First-principles data

We ran r2SCAN meta-GGA on Cu3Au7 (space group C2/m) and found that its unscreened Drude plasma energy is 7.52 eV, its smallest principal Drude plasma energy ħω_p is 6.77 eV, its −ε1/ε2 at 633 nm is 1.4, its solar energy absorption of an opaque layer is 22 %, its visible transmittance T_vis at a film thickness of 10 nm is 45 % and its spectral width of the hyperbolic regime is 0.00 eV. When Al3PtY3 (space group C2/m) is calculated with r2SCAN meta-GGA, the spectral width of the hyperbolic regime is 0.00 eV and the mean imaginary part of the interband dielectric function from 800 to 2500 nm is 36. We ran r2SCAN+rVV10 on BiPbTlCl6 (space group P-31c) and found that its Bader partial charge averaged over Tl sites is 0.79 e, its Bader partial charge averaged over Pb sites is 1.34 e, its Bader partial charge averaged over Bi sites is 1.76 e and its Bader partial charge averaged over Cl sites is -0.65 e. We ran r2SCAN meta-GGA on LiV3O12Te2 (space group P-1) and found that its effective mass of electrons is 3.70 m0. We ran r2SCAN meta-GGA on TiZrSc3 (space group Amm2) and found that its per-atom electron population of the occupied Sc(3d) states is 1.9, its mean energy of the filled scandium 3d states measured from the Fermi level is -1.01 eV, its per-atom electron population of the occupied Zr(4d) states is 3.2, its mean energy of the filled zirconium 4d states measured from the Fermi level is -1.24 eV, its per-atom electron population of the occupied Ti(3d) states is 2.9 and its mean energy of the filled titanium 3d states measured from the Fermi level is -0.94 eV. When Ga3AgSr (space group Cmcm) is calculated with r2SCAN meta-GGA, the Bader partial charge averaged over Sr sites is 1.39 e, the Bader partial charge averaged over Ag sites is -0.62 e and the Bader partial charge averaged over Ga sites is -0.25 e. When HgCuNa2Cl6 (space group P1) is calculated with r2SCAN+U+rVV10, the per-atom electron population of the occupied Cu(3d) states is 9.3, the mean energy of the filled copper 3d states measured from the valence band edge is -3.29 eV, the per-atom electron population of the occupied Hg(5d) states is 9.9, the mean energy of the filled mercury 5d states measured from the valence band edge is -5.54 eV, the per-atom electron population of the occupied Cl(3p) states is 5.6 and the mean energy of the filled chlorine 3p states measured from the valence band edge is -1.76 eV. When RuNdGe (space group P4/nmm) is calculated with r2SCAN meta-GGA, the ρ × λ (worst axis) is 16.6 ×10⁻¹⁶ Ω m². When LaY2Au6 (space group Immm) is calculated with r2SCAN meta-GGA, the Re(ε) at 633 nm is -4.4 and the optical dielectric constant (imaginary part, 633 nm) is 11. When As8Te3 (space group R-3m) is calculated with r2SCAN+rVV10, the reflectivity at 450 nm is 73 %, the reflectivity at 550 nm is 66 %, the reflectivity at 633 nm is 65 % and the reflectivity at 650 nm is 65 %. When ZnCu2Y2 (space group P4/mbm) is calculated with r2SCAN meta-GGA, the spectral width of the hyperbolic regime is 0.00 eV and the mean imaginary part of the interband dielectric function from 800 to 2500 nm is 34. When RuInSbO6 (space group P4_2nm) is calculated with r2SCAN meta-GGA, the elastic stiffness C11 is 264 GPa, the elastic stiffness C12 is 186 GPa, the elastic stiffness C13 is 157 GPa, the elastic stiffness C33 is 446 GPa, the elastic stiffness C44 is 99.1 GPa and the elastic stiffness C66 is 200 GPa. We ran r2SCAN meta-GGA on Al4AgPd3La2 (space group P-4m2) and found that its elastic stiffness C11 is 147 GPa, its elastic stiffness C12 is 58.7 GPa, its elastic stiffness C13 is 88.7 GPa, its elastic stiffness C33 is 123 GPa, its elastic stiffness C44 is 30.3 GPa and its elastic stiffness C66 is 4.9 GPa. When Ga3RhCa (space group I4mm) is calculated with r2SCAN meta-GGA, the ΔHf is -0.59 eV per atom. When WHo3B7 (space group Cmcm) is calculated with r2SCAN meta-GGA, the plasma frequency is 1.55 eV, the root-mean-square Fermi velocity is 3.15 ×10⁵ m/s, the resistivity–mean free path product (ρλ) is 71.1 ×10⁻¹⁶ Ω m², the minimum plasma energy ħω_p is 1.39 eV, the maximum plasma frequency is 1.79 eV and the figure of merit ρλ along the optimal transport axis is 55.2 ×10⁻¹⁶ Ω m². We ran r2SCAN meta-GGA on Co5Zn (space group P-62m) and found that its unscreened Drude plasma energy is 6.29 eV, its smallest principal Drude plasma energy ħω_p is 6.14 eV, its lowest bulk plasmon energy is 14.15 eV, its −ε1/ε2 at 633 nm is 0.52, its solar energy absorption of an opaque layer is 30 % and its visible transmittance T_vis at a film thickness of 10 nm is 18 %. When In2ZnIr2 (space group C2/c) is calculated with r2SCAN meta-GGA, the mean Ir Bader volume is 21.4 Å^3, the mean Zn Bader volume is 12.8 Å^3 and the mean In Bader volume is 17.1 Å^3. We ran HSE06 hybrid DFT on C26H22N6 (space group P-1) and found that its theoretical band gap is 2.94 eV. When NiTaZr (space group Fmmm) is calculated with r2SCAN meta-GGA, the distance between nearest nickel atoms is 2.50 Å, the Ta–Ni nearest-neighbor distance is 2.66 Å and the Zr–Ni nearest-neighbor distance is 2.70 Å. When Th6BCl15 (space group Im-3m) is calculated with HSE06 hybrid DFT, the maximum absolute local magnetic moment on B (atomic-sphere integration) is 0.10 Bohr magnetons. We ran r2SCAN+rVV10 on KLi2ReBr8 (space group P-1) and found that its magnitude of the Re spin magnetic moment with spin-orbit coupling is 1.89 Bohr magnetons. We ran r2SCAN+rVV10 shifted to the HSE06 gap on EuGeS3 (space group P-1) and found that its 589 nm refractive index along an indicatrix axis inclined at 41° to b is 2.82, its index of refraction at 37° to the a-axis for a wavelength of 589 nm is 3.00 and its refractive index at 28° from [001] at a wavelength of 589 nm is 3.12. When Rh6Mg5Si (space group Cmmm) is calculated with r2SCAN meta-GGA, the atomic volume is 14.2 Å³ per atom. We ran r2SCAN meta-GGA on InPd14Sb (space group P4/mmm) and found that its elastic stiffness C11 is 238 GPa, its elastic stiffness C12 is 116 GPa, its elastic stiffness C13 is 164 GPa, its elastic stiffness C33 is 204 GPa, its elastic stiffness C44 is 78.0 GPa and its elastic stiffness C66 is 26.2 GPa.